Computed values

Mn2 Se1 Te1 in P-6m2
functional: GGA-PBEsol
remark: not the ground state
density of states within about 0.2 eV of the Fermi level: 0.748 states/eV per atom
mean Fermi velocity: 3.391 10⁵ m/s
spin polarisation near the Fermi level: -8.72 %
largest spin moment on one atom: 3.591 μB

Ag2 Sc1 in I4/mmm, +1.5% [110] uniaxial strain
functional: r2SCAN+rVV10
density of states within about 0.2 eV of the Fermi level: 0.388 states/eV per atom

L12 Pd3Fe in Pm-3m
functional: rSCAN
density of states within about 0.2 eV of the Fermi level: 0.618 states/eV per atom
mean Fermi velocity: 3.495 10⁵ m/s
spin polarisation near the Fermi level: -51.38 %
largest spin moment on one atom: 3.514 μB
measured: ordered moment 3.1 μB (ordered, for Fe)

Al2 Ni1 in P-3m1
functional: GGA-PBE
density of states within about 0.2 eV of the Fermi level: 0.420 states/eV per atom

Cd1 S3 Sn1 in R3m, +3% [1-100] uniaxial strain
functional: PBE+D3(BJ)
density of states within about 0.2 eV of the Fermi level: 0.216 states/eV per atom
energy relative to the unstrained cell: 2.492 meV/atom
uniaxial stress, positive in tension: 1.415 GPa

Al1 Co1 In1 Ru1 in P4mm
functional: optB88-vdW
density of states within about 0.2 eV of the Fermi level: 0.735 states/eV per atom
mean Fermi velocity: 2.937 10⁵ m/s

As1 Cl1 V1, nanosheet, constrained to the VAsBr lattice
functional: r²SCAN
density of states within about 0.2 eV of the Fermi level: 1.050 states/eV per atom
spin polarisation near the Fermi level: 99.37 %
largest spin moment on one atom: 1.093 μB

Nb1 O4 Zr1 in P4/mmm, under +3.38% shear between [110] and [001]
functional: optB88-vdW
density of states within about 0.2 eV of the Fermi level: 0.727 states/eV per atom